Sb in place of Ge at the interface of NiGe(001) on Ge(001), 1.03×10¹⁴ per cm²; HSE (remark: the Fermi level reaches a band edge; an idealized interface; the same calculation in r2SCAN failed its lab check); electron SBH: 0.71 eV; hole Schottky barrier height: 0.03 eV
Rh2P(111)/trigonal La2O3(0001); r²SCAN+rVV10; minimum atom–atom distance between film and substrate: 2.15 angstrom; interface dipole (ID): 1.35 eV
As2Se3(010)/HfS3(001); r²SCAN+rVV10; work of separation W_sep: 0.27 J m-2; minimum atom–atom distance between film and substrate: 3.40 angstrom; interface dipole (ID): 0.06 eV
La2Si2O7(001)/MgF2(101); r²SCAN+rVV10; work of separation W_sep: 1.20 J m-2; minimum atom–atom distance between film and substrate: 1.96 angstrom; interface dipole (ID): -0.29 eV
ScAl3(110)/W5Si3(110); r²SCAN+rVV10; work of separation W_sep: 3.34 J m-2; minimum atom–atom distance between film and substrate: 2.44 angstrom; contact potential difference V_CPD: -0.61 eV
HfZn2 in contact with Ge(110); r²SCAN with HSE06 band edges (remark: this method failed its lab check); electron injection barrier: 0.66 eV; hole injection barrier: -0.01 eV
BaZrO3(100)/hexagonal CdS(10-10); r²SCAN+rVV10; work of separation W_sep: 0.75 J m-2; minimum atom–atom distance between film and substrate: 2.24 angstrom; interface dipole (ID): -1.17 eV
V3Ge in contact with Si(111); r²SCAN; specific interfacial energy: 0.58 J m-2
Ni3Si(111)/LaOF(101); r²SCAN+rVV10; minimum atom–atom distance between film and substrate: 1.70 angstrom; interface dipole (ID): 1.66 eV
Sn in contact with Cd2SeTe(110); r²SCAN; specific interfacial energy: 0.40 J m-2
Co_Pt substitutional defect at the interface between PtSi(110) and Si(111), at a coverage of 1.3 × 10¹⁴ atoms cm⁻²; r²SCAN (remark: an idealized interface; this method failed its lab check); interface segregation energy with respect to a bulk-like site in PtSi: 0.36 eV; Δφ_Bn, doped minus clean interface: 0.05 eV
a-ZrO2/largely disordered HfNi interface, interfacial oxygen 7 nm⁻²; r²SCAN (remark: a learned potential made the glass); vacuum work function of the separated metal slab: 4.082 eV
Pnma TlF3(101) on Fm-3m SrO(100); r²SCAN+rVV10; work of separation W_sep: 1.36 J m-2; minimum atom–atom distance between film and substrate: 2.15 angstrom; interface dipole (ID): 2.98 eV
ScIr2 in contact with AlN(000-1); r²SCAN; specific interfacial energy: 1.34 J m-2
Nb21S8(110)/As2Te3(201); r²SCAN+rVV10; minimum atom–atom distance between film and substrate: 2.53 angstrom; interface dipole (ID): -1.12 eV
a-HfO2/Zr3Cr interface; r²SCAN with HSE06 band edges (remark: a learned potential made the glass; doubtful); hole injection barrier: 4.41 eV
P6/mmm LaCu2(0001) on R-3m YOF(0001); r²SCAN+rVV10 (remark: this method failed a lab check: work of separation); work of separation W_sep: 0.44 J m-2
TaPd3 in contact with ZnO(000-1); r²SCAN; specific interfacial energy: -0.50 J m-2
a-ZrO2/crystalline W3ZrN4 interface; r²SCAN (remark: a learned potential made the glass); vacuum work function of the separated metal slab: 4.392 eV; unrelaxed work of separation: 1.820 J m-2
P42/mnm GeO2(100) on P-3m1 TiS2(0001); r²SCAN+rVV10; work of separation W_sep: 0.30 J m-2; minimum atom–atom distance between film and substrate: 3.09 angstrom; interface dipole (ID): 0.24 eV
P6/mmm TaB2(10-12) on P4/nmm BaHBr(001); r²SCAN+rVV10; minimum atom–atom distance between film and substrate: 2.80 angstrom; interface dipole (ID): 0.22 eV
β-AlIn0.25Ga0.75O3–β-AlGaO3 heterointerface on a (−201) β-AlGaO3 substrate; a dielectric-dependent hybrid with spin–orbit coupling (remark: this method failed a lab check: barrier for holes); barrier height for holes going from β-AlIn0.25Ga0.75O3 to β-AlGaO3: 0.223 eV
HfSSe on ZrS2; r²SCAN+rVV10; interlayer binding energy per unit area: 13.79 meV/Å^2; interlayer separation: 3.335 angstrom; interfacial dipole shift: -0.037 eV
Ni(001) on CaCO3(10−14) (calcite structure); r²SCAN+rVV10 (remark: this method failed a lab check: a work of adhesion's change between two substrates); work of separation W_sep: 0.89 J m-2; adhesion energy W_ad (capped at twice the metal's surface energy): 0.89 J m-2; equilibrium contact angle: 134 °